{"formula": "SrMgPd4Sn2", "sg": "R-3m", "case": "(11-20) surface, 6.8 Å film", "xc": "HSE12s", "remark": "doubtful: it includes the strain energy of another functional's geometry", "surface energy [J/m2]": 0.91}
{"formula": "Cu₂HgSnTe₄", "sg": "Fmm2", "xc": "vdW-DF-cx", "theoretical band gap [eV]": 0.00}
{"formula": "Nb₂CuAl₃", "sg": "P6₃/mmc", "xc": "HSE06", "elastic constant C33 [GPa]": 346.9, "elastic constant C44 [GPa]": 117.5, "Poisson's ratio (Hill average)": 0.198}
{"formula": "Ta₂MoN₃ (112̄0) surface", "sg": "P6̄m2", "case": "8.7 Å film", "xc": "r2SCAN+rVV10", "theoretical band gap [eV]": 0.00}
{"formula": "TiIrGe (001) surface", "sg": "Pnma", "case": "3.7 Å film", "xc": "r2SCAN", "mean distance to the nearest neighbour [Å]": 2.480, "distance between the film's outermost nuclei [Å]": 2.941, "shortest distance between two atoms [Å]": 2.461}
{"formula": "HfS₃", "sg": "P2₁/m", "case": "Te substitutional on Hf, 12.5% Te", "lab value": "undoped HfS3 (ZrSe3 type, P21/m): optical gap 1.95 eV (diffuse reflectance spectroscopy)", "xc": "HSE06+D3", "remark": "doubtful: the cells may differ in a second way, such as a distortion that only some of them made, so their differences needn't come from the stated change", "theoretical widest gap near the Fermi level [eV]": 1.954, "theoretical gap between filled and empty levels [eV]": 1.954}
{"formula": "W2Mo4C5Si", "sg": "P3m1", "xc": "PET-OMat-S (machine-learned potential)", "elastic constant C44 [GPa]": 200.4, "Poisson's ratio (Hill average)": 0.245}
{"formula": "Fe₄Ir", "case": "(110)-oriented film, about 9 Å thick ({310} on the underlying cubic axes), with Ru for the outermost Fe", "xc": "GAM", "net magnetic moment [μB/atom]": 2.20}
{"formula": "ZrNbCN", "sg": "Pmm2", "case": "O substitutional on N (next to 4 Nb and 2 Zr), 1 in 8", "xc": "r2SCAN+rVV10", "density of states within about 0.4 eV of the Fermi level [states/eV per atom]": 0.276}
{"formula": "SnAsTe₃", "sg": "R3m", "case": "ultrathin sheet, 2 layers", "xc": "rVV10", "cleavage energy [J/m2]": 0.51}
{"formula": "Hf₂Ti₆C₅", "sg": "Cm", "case": "Ta substitutional on Hf (4-fold site), 1 in 4", "xc": "vdW-DF3-opt2", "remark": "doubtful: it includes the strain energy of another functional's geometry", "substitution energy [eV]": -0.07}
{"formula": "SrCaIrPtSn₄", "sg": "Amm2", "xc": "PBEsol", "volume [Å³/atom]": 23.0}
{"formula": "CaBi2O4", "sg": "C2/m", "case": "(001) surface, 12.2 Å film", "xc": "HSE03", "theoretical smallest direct gap [eV]": 3.182}
{"formula": "W₂Mo₁₃ (110) surface", "sg": "P1̄", "case": "8.4 Å film", "xc": "HSE06", "remark": "doubtful: a label or description may not fit the structure that was computed", "work function [eV]": 3.59}
{"formula": "La₂Ir₄Sn₃Ge", "sg": "P4̄m2", "case": "neutral Ir self-interstitial, 30-atom cell", "xc": "vdW-DF-cx", "density of states within about 0.4 eV of the Fermi level [states/eV per atom]": 0.522}
{"formula": "AuAg₄ (101̄1) surface", "sg": "R3̄m", "case": "7.4 Å film", "xc": "HSE06", "density of states within about 0.2 eV of the Fermi level [states/eV per atom]": 0.232}